First-principles data

Formula	Space group	Case	Theory	Remark	Result
hexagonal lanthanum oxide	P-3m1	zirconium–hydrogen defect pair (Zr_La–Hᵢ), charge +1, spin 1/2, about C1 symmetry, nucleus: O with 1 Zr at 2.17 Å and 3 La at 2.48 to 2.57 Å, 2.52 Å from the atom with the most spin	DFT-HSE06	this charge is never the stable one	isotropic hyperfine interaction with the oxygen-17 nucleus -10.4 MHz; ¹⁷O anisotropic HFCC A_aniso (A∥ = A_iso + 2A_aniso) -4.49 MHz; oxygen-17 quadrupole coupling constant (QCC) -0.85 MHz; electric field gradient asymmetry parameter 0.76; net spin within the atom's Voronoi cell 0.034 electrons; s-orbital spin population in the atom's PAW sphere 0.001 electrons
m-hafnium oxide	-	aluminum–copper defect pair (Al_Hf–Cuᵢ), charge +1, spin 1/2, about C1 symmetry, nucleus: O with 1 Cu at 1.95 Å and 3 Hf at 2.14 to 2.23 Å, 1.95 Å from the atom with the most spin	PBEsol on HSE06 geometries	-	isotropic hyperfine interaction with the oxygen-17 nucleus -34.4 MHz; ¹⁷O anisotropic HFCC A_aniso (A∥ = A_iso + 2A_aniso) -17.8 MHz; oxygen-17 quadrupole coupling constant (QCC) -3.56 MHz; net spin within the atom's Voronoi cell 0.106 electrons